Calculated properties

1. Sr-doped monoclinic Hf0.5Zr0.5O2 (P21/c) with Sr on 3.12% of cation sites and charge-compensating vacancies on 1.56% of O sites, coherent with the (001) plane of the polar phase at 0% biaxial strain, in its own most stable orientation, one SQS supercell (Zr16Hf15SrO63): HSE06 on r2SCAN+rVV10 geometries (remark: not checked against measurements) calculated E_gap (counting any defect levels) 5.4 eV
2. orthorhombic praseodymium scandium oxide: HSE06 on r2SCAN+rVV10 geometries (remark: 4f levels left out) calculated E_gap 6.1 eV [expt.: band gap = 4.74 eV]